First-principles data

SCAN predicts that trigonal Ge₅Si₁₀C (P3m1) (remark: doubtful: it includes the strain energy of another functional's geometry) has a ΔH_f of 0.17 eV atom⁻¹.